Simulation summary

Task: estimate the r2SCAN+rVV10 result for XeF$_2$ adsorbed on hydroxylated α-quartz SiO$_2$(0001) with 9.7 geminal OH groups per nm² (non-dissociative adsorption, θ = 0.70 nm⁻²) (remark: this method missed its lab check).
Answer: adsorption energy (negative if bound) -0.38 eV